Simulation summary

## O_ad on free-standing ML 2H-MoSe₂
HSE06 results
favored charge state with the Fermi energy at the gap centre: 0.00 e
single stable charge state: 0.00 e

## Co_W + H adatom pair in a suspended 2H-WS₂ monolayer
r²SCAN+rVV10 results
favored charge state with the Fermi energy at the gap centre: 0.00 e

## single Au adatom on a freestanding 1T-HfS₂ monolayer
r²SCAN+rVV10 results
favored charge state with the Fermi energy at the gap centre: 1 e

## O2 on S's site in free-standing monolayer 1T-ZrS2
r²SCAN+rVV10 results
favored charge state with the Fermi energy at the gap centre: 0.00 e